Simulation summary

Task: estimate the DFT-r2SCAN result for Ta_i in zinc-blende BP.
Answer: Bader charge of the Ta atom (defect charge +2) 1.31 e, Bader charge of the Ta atom (defect charge +1) 1.22 e, Bader charge of the Ta atom (defect charge 0) 1.12 e and Bader charge of the Ta atom (defect charge -1) 1.09 e